DFT results

We ran r2SCAN+rVV10 on CsIn5Br6 in C2/m and found that its distance to the next valence band is 0.58 eV. We ran r2SCAN+U on LaAlNpO6 in P-31c and found that its mean Bader basin volume (La) is 19.3 Å³, its mean Bader basin volume (Al) is 3.2 Å³, its mean Bader basin volume (Np) is 14.0 Å³ and its mean Bader basin volume (O) is 14.7 Å³. We ran r2SCAN+rVV10 on Sr5Au2N2 in C2/m and found that its absorption of a small sphere in water (400 to 700 nm) is 26 μm²/μm³ and its absorption of a small sphere in water (700 to 1350 nm) is 10 μm²/μm³. When Ca2Zn4GeSi3 in P-4m2 is calculated with r2SCAN, the mean interband ε2 from 800 to 2500 nm is 18. We ran r2SCAN on the 57Fe Mössbauer spectrum of Li4Mn3Fe3Te2O16 in Cm and found that its mean isomer shift against α-iron is 0.65 mm/s. We ran r2SCAN+U on Ba2MnB6O12 in R-3 and found that its net moment is 0.24 μB per atom. We ran r2SCAN on RhIrPd in P-3m1 and found that its mean Bader charge (Rh) is 0.06 e, its mean Bader charge (Ir) is -0.01 e and its mean Bader charge (Pd) is -0.05 e. When Ag2MnAlTe4 in I-4 is calculated with r2SCAN+rVV10, the electrons per atom (filled shells, Ag 4d) is 9.9, the band centre from the Fermi level (filled shells, Ag 4d) is -3.92 eV, the electrons per atom (filled shells, Mn 3d) is 5.4, the band centre from the Fermi level (filled shells, Mn 3d) is -3.16 eV, the electrons per atom (filled shells, Al 3p) is 1.8 and the electrons per atom (filled shells, Te 5s) is 1.8. When RbTaTe3 in P63/mmc is calculated with r2SCAN+rVV10, the reflectance (450 nm) is 23 %, the reflectance (550 nm) is 28 %, the reflectance (633 nm) is 40 % and the reflectance (650 nm) is 41 %. We ran r2SCAN on CoAu8 in I4/mmm and found that its volume is 17.0 Å³ per atom. We ran r2SCAN on monoclinic TbNbO4 and found that its nearest neighbours (Nb–O) is 1.85 Å and its nearest neighbours (Tb–O) is 2.33 Å. We ran r2SCAN on Zr2IrZn in Amm2 and found that its volume is 18.6 Å³ per atom. We ran r2SCAN on WFe6Al5 in Cmmm and found that its plasma frequency is 2.32 eV, its rms Fermi velocity is 2.23 ×10⁵ m/s, its resistivity times mean free path is 21.4 ×10⁻¹⁶ Ω m², its lowest plasma frequency is 1.78 eV, its highest plasma frequency is 2.93 eV and its resistivity times mean free path along best axis is 13.2 ×10⁻¹⁶ Ω m². When Mn2Pd3Sb in P-3m1 is calculated with r2SCAN, the states at Fermi level with spin-orbit coupling is 0.37 per eV per atom. We ran r2SCAN shifted to the HSE06 gap on Ba3Rh2RuO9 in R3m and found that its refractive index at 589 nm (across c) is 3.14 and its refractive index at 589 nm (along c) is 2.82. We ran r2SCAN on Mg2IrBi in P4/mmm and found that its absorption of a small sphere in water (400 to 700 nm) is 20 μm²/μm³ and its absorption of a small sphere in water (700 to 1350 nm) is 3.8 μm²/μm³. We ran r2SCAN on Y4FeB14 in P4/mnc and found that its mean Bader charge (Y) is 1.79 e, its mean Bader charge (Fe) is 0.13 e and its mean Bader charge (B) is -0.52 e. We ran r2SCAN+rVV10 on Pt2SnSe6 in C2/m and found that its elastic constant (C11) is 36.4 GPa, its elastic constant (C12) is 18.1 GPa, its elastic constant (C13) is 19.6 GPa, its elastic constant (C22) is 144 GPa, its elastic constant (C23) is 39.3 GPa and its elastic constant (C33) is 130 GPa. We ran r2SCAN on the 121Sb Mössbauer spectrum of La2Pd4InSb3 in P-4m2 and found that its mean isomer shift against InSb is 1.54 mm/s. We ran r2SCAN on Mn3CuAl4 in Pmmm and found that its bulk modulus is 100 GPa. We ran r2SCAN on Sc8NiCu2 in C2/m and found that its bulk modulus is 74 GPa. We ran HSE06 on PaIrSi2 in Cmcm and found that its theoretical band gap is 0.00 eV. When ordered W0.5Mo0.5S2 in Amm2 is calculated with r2SCAN+rVV10 (remark: elastically unstable), the elastic constant (C11) is 240 GPa, the elastic constant (C12) is 16.3 GPa, the elastic constant (C13) is 59.4 GPa, the elastic constant (C22) is 42.7 GPa, the elastic constant (C23) is 6.3 GPa and the elastic constant (C33) is 239 GPa. We ran r2SCAN on Ba2CaCu2 in P4/mbm and found that its field gradient Vzz (Ba) is -4.82 ×10²¹ V/m², its field gradient's asymmetry (Ba) is 0.69, its quadrupole coupling size (Ba) is 27.5 MHz, its highest NQR line (Ba) is 14.8 MHz, its field gradient Vzz (Ca) is 0.28 ×10²¹ V/m² and its field gradient's asymmetry (Ca) is 0.00. When Mg5ZnIn in P4/mmm is calculated with r2SCAN, the volume is 22.1 Å³ per atom. We ran r2SCAN on Ca3Pd3Ge in Cmcm and found that its colour CIELAB (L*) is 76, its colour CIELAB (a*) is 5, its colour CIELAB (b*) is 4 and its colour CIELAB (C*) is 6. When GdNiIn2 in Cmcm is calculated with r2SCAN, the elastic constant (C11) is 136 GPa, the elastic constant (C12) is 58.4 GPa, the elastic constant (C13) is 83.6 GPa, the elastic constant (C22) is 119 GPa, the elastic constant (C23) is 57.3 GPa and the elastic constant (C33) is 125 GPa. When CuMgP2O7 in P-1 is calculated with r2SCAN+U, the largest spin moment within a sphere is 0.76 μB. We ran r2SCAN on TlMo6Se8 in R-3 and found that its interband ε2 (0.5 eV) is 13, its interband ε2 (0.75 eV) is 14, its interband ε2 (1 eV) is 7.2, its interband ε2 (1.25 eV) is 4.7, its interband ε2 (1.5 eV) is 3.9 and its interband ε2 (2 eV) is 5.8. We ran r2SCAN on La2Ni4InGe3 in P-4m2 and found that its volume is 17.8 Å³ per atom. We ran r2SCAN+SOC on Rb2Te2O7 in Pbam and found that its valence spin splitting is 0.00 meV, its valence spin splitting coefficient α is 0.00 eV Å, its conduction spin splitting is 0.00 meV and its conduction spin splitting coefficient α is 0.00 eV Å. When orthorhombic BaH2 is calculated with r2SCAN, the mean electron mass is 0.66 electron masses.